DFT results

- ruthenium palladium silicide Ru₄PdSi₅ (P4/mmm), (110) facet, 4.1 Å thick film: hybrid DFT (HSE06) work function 4.81 eV
- AgIn5 (Cmmm), (010) surface, 6.5 Å film: DFT (r2SCAN) (remark: doubtful) work function 4.30 eV
- U2Co3Si (P63/mmc), (10-10) surface, 13.1 Å film: DFT (LDA) work function 3.72 eV
- TaPd2Zn (P4/mmm), (110) surface, 8.0 Å film: DFT (PBEsol) work function 4.58 eV